First-principles data

Pt1 Sb1 Ti6(1 0 0) (Pm-3) | r2SCAN | surface energy 1.90 J/m2
Mg3Sb2 (P-3m1) | HSE06 | calculated least direct gap 1.78 eV
Mn₂GaC MAX phase (P6₃/mmc) | r2SCAN | energy of formation -0.17 eV/atom
C2 Co1 La1 (Amm2) | r2SCAN | shear modulus 80 GPa | Young's modulus 204 GPa
MnNbOF₅·4H₂O(1 0 0) (P2₁) | r2SCAN+U+rVV10 | surface energy 0.47 J/m2
K2 S5 Sn2(1 1 0) (C2/c) | r2SCAN+rVV10 | ionization energy 5.39 eV
Ga(SH)S (Pna21) | r2SCAN | energy of formation -0.56 eV/atom
Bi2MnScO6 (C2/c) | HSE06 | largest atomic moment 3.32 μB | magnetisation 0.00 T | lead of parallel spins over the best other order -1 meV per magnetic atom
Lu1 O4 W1 (P2/c) | derived from the RPA on the spins' coupling (on r2SCAN+U's orbitals) | lead of the best antiparallel order over parallel spins by the RPA 5.9 meV per magnetic atom
monoclinic Sr₂SiO₄ | r2SCAN | density 4.54 g/cm³ | energy above competing phases -59 meV/atom | cohesive energy 6.10 eV/atom; vs experiment: Sr2SiO4 (orthorhombic, Pnma): density = 4.5 g/cm³ (298 K)
Cr2 Mn1 O4 (Fd-3m) | r2SCAN+U | largest atomic moment 4.02 μB | magnetisation 0.15 T | lead of parallel spins over the best other order -25.4 meV per magnetic atom; vs experiment: saturation moment per atom = 0.171 μB (spinel)
Nb5 Te4 (I4/m) | r2SCAN | bulk modulus 82 GPa
B6 Hf2 Zr1 (P6/mmm) | the RPA on the bulk modulus (on r2SCAN's orbitals) | bulk modulus by the RPA 255 GPa
Sb2 Si1 Zn1 (I-42d) | HSE06, with r2SCAN's spin-orbit correction | calculated band gap in the cell 1.02 eV
Br2 Te1 (P1) | DD-r2SCANH with spin-orbit coupling | excess of the least direct gap over the band gap by DD-r2SCANH 0.03 eV
Nb1 P1 (I4₁md) | r2SCAN | volume 16.0 Å³/atom